With PBE+D3, we obtain for Ag2 Br1 I1 in P4/mmm, no. 123 a cell volume per atom of 26.2 Å^3/atom.